Simulation summary

crystal	space group	system	functional	remark	result	experiment
monoclinic CsAlSe2	C2/c	(100) slab, 10.6 Å film	SOGGA	doubtful: it includes the strain energy of another functional's geometry	surface energy 0.18 J/m2	-
α-gadolinium sesquisulfide	-	(001) slab, 15.1 Å film	HSE12	-	computed band gap 1.84 eV	bulk Gd2S3 (phase not stated): band gap = 2.55 eV